DFT results

- monoclinic CdBe4Te5 in P21: r²SCAN+rVV10 volumetric mass density 5.35 g cm⁻³, ΔE vs. competing phases 24 meV per atom, crystal binding energy relative to isolated atoms 3.39 eV per atom
- orthorhombic metallic rhodium in Amm2: DFT-r2SCAN volumetric mass density 11.53 g cm⁻³, crystal binding energy relative to isolated atoms 5.23 eV per atom, DOS at E_F 1.49 per eV per atom [experiment: Rh (Fm-3m): cohesive energy = 5.77 eV per atom (heat of sublimation); Rh (fcc, Fm-3m): density = 12.4 g/cm³ (293 K)]